| crystal | system | theory | remark | ¹³⁹La isotropic hyperfine coupling constant [MHz] | anisotropic ¹³⁹La hyperfine coupling constant b (A∥ = a + 2b) [MHz] |
|---|---|---|---|---|---|
| A-lanthanum sesquioxide | substitutional N on the O site paired with substitutional Al on the La site, charge +2, spin 1/2, on the O site with 4 La at a mean 2.39 Å, about C1 symmetry, nucleus: La with 7 O at 2.32 to 2.78 Å, 3.54 Å from the atom with the most spin | r2SCAN on HSE06 geometries | the isotropic part lacks core polarization | 13.1 | 4.01 |